According to DFT (LDA), tetragonal BCa3N3 (P4/mmm) (+2.25% uniaxial strain along [100], other dimensions held) (remark: doubtful) has a m_h* (harmonic average over directions) of 0.618 m0. At the revPBE level, rhombohedral LuSSeTl (R3m) shows a m_h* (harmonic average over directions) of 0.304 m0.